PBEsol gives Cu7VGe2 (space group I4/mmm) a theoretical density of 7.748 g/cc, a nearest-neighbor distance averaged over all atoms of 2.463 Å, a lattice parameter along the a axis of 3.763 Å, a cell length c of 19.41 Å and a d_avg (Cu site to first-shell neighbours) of 2.578 Å.